First-principles data

## ordered ZnSe0.4Te0.6 [I-4m2]
DFT-PBEsol results
wavenumber of the lowest-lying optical phonon at the Brillouin zone centre (negative if imaginary): 43.14 cm⁻¹

## ordered InP0.125As0.875 [R3m]
DFT (r2SCAN) results
wavenumber of the lowest-lying optical phonon at the Brillouin zone centre (negative if imaginary): 23.33 cm⁻¹
average κ_L at room temperature: 21.24 W m⁻¹ K⁻¹
lattice thermal conductivity κ_⊥ (normal to c) at room temperature: 21.67 W m⁻¹ K⁻¹
c-axis phonon thermal conductivity κ_ph at room temperature: 20.39 W m⁻¹ K⁻¹
average lattice thermal conductivity of the isotopically pure crystal at room temperature: 21.28 W m⁻¹ K⁻¹

## rock-salt scandium(III) nitride [Fm-3m], uniaxial ε_[111] = +4.5%, ε_⊥ = 0
DFT-PBEsol results
wavenumber of the lowest-lying optical phonon at the Brillouin zone centre (negative if imaginary): 253.8 cm⁻¹

## NbCoMo4 [Cmm2], +1.6% biaxial strain in the (001) plane
DFT (r2SCAN) results
wavenumber of the lowest-lying optical phonon at the Brillouin zone centre (negative if imaginary): -44.32 cm⁻¹

## L12 SnNi3, under uniaxial strain of +0.8% in the [001] direction
hybrid DFT (HSE06) results
wavenumber of the lowest-lying optical phonon at the Brillouin zone centre (negative if imaginary): 140.7 cm⁻¹

## SnZrBa2O6 [Fm-3m], under an applied pressure of 2 GPa
DFT-PBEsol results
wavenumber of the lowest-lying optical phonon at the Brillouin zone centre (negative if imaginary): 54.66 cm⁻¹
average κ_L at room temperature: 7.012 W m⁻¹ K⁻¹
average lattice thermal conductivity of the isotopically pure crystal at room temperature: 7.087 W m⁻¹ K⁻¹

## ordered ZrS0.5SeTe0.5 [Cm]
HSE06+D3(BJ) results
wavenumber of the lowest-lying optical phonon at the Brillouin zone centre (negative if imaginary): 67.63 cm⁻¹

## In2SbAlAs4 [R3m]
DFT (r2SCAN) results
wavenumber of the lowest-lying optical phonon at the Brillouin zone centre (negative if imaginary): 41.58 cm⁻¹

## ordered InSe2.5S0.5 [P1]
rVV10 results
wavenumber of the lowest-lying optical phonon at the Brillouin zone centre (negative if imaginary): 34.54 cm⁻¹

## GeSb2Se2Te2 [R-3m], (10-10)-plane biaxial strain: -1%
PET-OMat-S (machine-learned potential) results
wavenumber of the lowest-lying optical phonon at the Brillouin zone centre (negative if imaginary): 17.57 cm⁻¹

## ScZrRhCu [F-43m], at 6 GPa
hybrid DFT (HSE06) results
wavenumber of the lowest-lying optical phonon at the Brillouin zone centre (negative if imaginary): 91.00 cm⁻¹

## L12 Pt3Ag [Pm-3m], +2.4% biaxial strain in the (001) plane
DFT-PBEsol results
wavenumber of the lowest-lying optical phonon at the Brillouin zone centre (negative if imaginary): 104.6 cm⁻¹